First-principles data

We ran RPBE at r2SCAN's lattice on N-site O neighboring Si-site C in β-Si3N4 (charge state +1, Cs symmetry) and found that its average distance between the defect C atom and 3 neighboring N atoms is 1.396 angstrom and its average distance between the defect O atom and 2 neighboring Si atoms is 1.653 angstrom.